Calculated properties

With r2SCAN+rVV10, we obtain for tetragonal KBa2Mg2Mn3As5 in P4/nmm a formation energy of -1.0 eV/atom.
Calculations on Ca2As2O7 in Pnma with r2SCAN yield a formation energy of -2.3 eV/atom.
With r2SCAN, we obtain for Bi2Sb3As3O12 in P-1 a formation energy of -1.3 eV/atom.
Measurements on GaAsO4 (P3121) find a formation enthalpy of -240.6 kcal/mol (298 K). Calculations on triclinic gallium arsenate in P-1 with r2SCAN yield a formation energy of -1.6 eV/atom.
Calculations on monoclinic Tl2WO6 in P2/c with r2SCAN yield a formation energy of -1.4 eV/atom.
With r2SCAN, we obtain for hexagonal ScRu3Be2Al6 in P6/mmm a formation energy of -0.5 eV/atom.
With r2SCAN, we obtain for orthorhombic PdAu9Ta12N10 in Pmm2 a formation energy of -0.8 eV/atom.
With r2SCAN+U, we obtain for NiGe7V8O32 in Fmm2 a formation energy of -2.1 eV/atom.
With r2SCAN, we obtain for orthorhombic GaVSiO5 in Pnma a formation energy of -2.6 eV/atom.
With rev-vdW-DF2, we obtain for tetragonal Hf3BiSe in P4/nmm a formation energy of -0.5 eV/atom.
With r2SCAN+D4, we obtain for triclinic TeSeO5 in P-1 a formation energy of -0.8 eV/atom.
Calculations on triclinic BaCaMgWO6 in P1 with r2SCAN yield a formation energy of -3.0 eV/atom.
With r2SCAN, we obtain for Co4Ge3As in Pmn21 a formation energy of -0.1 eV/atom.
Calculations on rhombohedral HfBe4C3 in R-3m with r2SCAN yield a formation energy of -0.4 eV/atom.
Calculations on tetragonal Mg2Ir2Ga in I4/mmm with r2SCAN yield a formation energy of -0.5 eV/atom.
With r2SCAN+rVV10, we obtain for monoclinic SbTe2 in C2/m a formation energy of -0.1 eV/atom.
With r2SCAN, we obtain for anti-Ruddlesden–Popper Ca4As2O in I4/mmm a formation energy of -2.0 eV/atom.
Calculations on monoclinic ordered Rb0.5Li0.5BaHgSeSF in C2/m with r2SCAN+rVV10 yield a formation energy of -1.9 eV/atom.
Calculations on HfCoP in Pnma with r2SCAN+rVV10 yield a formation energy of -1.1 eV/atom.
Calculations on orthorhombic Ag8PbMg16CdGa6S32 in P222 with r2SCANh yield a formation energy of -1.1 eV/atom.
Calculations on monoclinic Hf6C5H in C2/m with r2SCAN yield a formation energy of -1.0 eV/atom.
With r2SCAN+rVV10, we obtain for rhombohedral Na2Ba4O5 in R-3m a formation energy of -2.4 eV/atom.
With r2SCAN, we obtain for Ir6ZnAl5 in P-3m1 a formation energy of -0.9 eV/atom.
As measured, WTe2 (Pmn21) has a formation enthalpy of -38 kJ/mol (single crystal, 298.15 K, fluorine combustion calorimetry). Calculations on WTe2 in C2/m with r2SCAN+rVV10 yield a formation energy of -0.1 eV/atom.
Calculations on trigonal Li2YON in P3m1 with r2SCAN yield a formation energy of -1.9 eV/atom.
With r2SCAN, we obtain for cubic Sr6ThO8 in Fm-3m a formation energy of -3.1 eV/atom.
Calculations on monoclinic Zn19Hf11Zr8TaN40 in Cm with r2SCAN yield a formation energy of -1.1 eV/atom.
With PBEsol, we obtain for cubic Pa4Ge3 in I-43d a formation energy of -0.4 eV/atom.
With r2SCAN, we obtain for Mg4Rh6PtAs6 in Im-3m a formation energy of -0.7 eV/atom.
Calculations on triclinic Cu5Sc3In2O10 in P-1 with r2SCAN yield a formation energy of -2.1 eV/atom.
With r2SCAN, we obtain for trigonal Pt3CuAg2 in P-31m a formation energy of -0.1 eV/atom.
With r2SCAN+U, we obtain for triclinic Sc11V4O25 in P1 a formation energy of -3.5 eV/atom.